Simulation summary

| crystal | case | functional | remark | result |
|---|---|---|---|---|
| uncharged aqueous species [Co(C2H4NO2)(OH)(H2O)3] | octahedral, quartet, ligand bound by 1 amine N and 1 carboxyl O; ligand, in any protonation state: glycinate | ωB97M-V/SMD//B3LYP-D4 with 12 explicit outer waters | - | total intrinsic atomic orbital charge on the outer waters -0.04 e |
| the gas-phase reaction Ru(EtCp)(dmpd) + C6H5OH → Ru(OC6H5)(EtCp) + Hdmpd | second reactant: a molecular model of a phenolic hydroxyl; surface modeled: an oxidised carbon mask, or a resist; Hdmpd: 2,4-dimethyl-1,3-pentadiene, dmpd: 2,4-dimethylpentadienyl | ωB97X-D3(BJ) | the new group bends back onto the metal, which a surface may not allow | Ru-O distance (new bond in the first product) 2.03 Å; Ru-O Mayer bond order (new bond in the first product) 0.56; Hirshfeld charge on the Ru in the first product 0.33 e |